Calculated properties

We ran PET-OMAD-S (machine-learned potential) on rock-salt LaAs (Fm-3m) (+1% uniaxial strain along [111]) and found that its min. optical phonon freq. at Γ (imag. as negative) is 108.4 1/cm.
We ran PBE on CdZnS2 (No. 115) and found that its min. optical phonon freq. at Γ (imag. as negative) is 69.53 1/cm.
We ran vdW-DF-C09 on SnPtS3Se (No. 156) (-2.4% biaxial strain in the (0001) plane) and found that its min. optical phonon freq. at Γ (imag. as negative) is 31.63 1/cm.
We ran RPBE on RhCoAl2 (No. 123) (-1.5% uniaxial strain along [100]) and found that its min. optical phonon freq. at Γ (imag. as negative) is 164.9 1/cm.